Calculated properties

Task: estimate the r2SCAN+rVV10 result for the 121Sb Mössbauer spectrum of Sb2S3 (R-3m).
Answer: isomer shift at Sb nuclei (InSb standard) -7.97 mm/s, e²qQ for Sb 0.39 mm/s, EFG tensor eigenvalue V_zz for Sb -0.90 ×10²¹ V/m² and asymmetry parameter η of the Sb EFG tensor 0.00

Task: estimate the r2SCAN result for the 121Sb nuclear gamma resonance (NGR) spectrum of tetragonal Pd₁₄InSb (P4/mmm).
Answer: isomer shift at Sb nuclei (InSb standard) 1.76 mm/s, e²qQ for Sb 1.98 mm/s, EFG tensor eigenvalue V_zz for Sb -4.51 ×10²¹ V/m² and asymmetry parameter η of the Sb EFG tensor 0.00

Q: What does r2SCAN give for the 121Sb Mössbauer spectrum of LiPb2SbS4 (Imma)?
A: The isomer shift at Sb nuclei (InSb standard) is -8.03 mm/s, the e²qQ for Sb is 3.42 mm/s, the EFG tensor eigenvalue V_zz for Sb is -7.80 ×10²¹ V/m² and the asymmetry parameter η of the Sb EFG tensor is 0.03.

Q: What does r2SCAN give for the 121Sb nuclear gamma resonance (NGR) spectrum of C1b MnAuSb?
A: The isomer shift at Sb nuclei (InSb standard) is -0.62 mm/s and the e²qQ for Sb is 0.00 mm/s.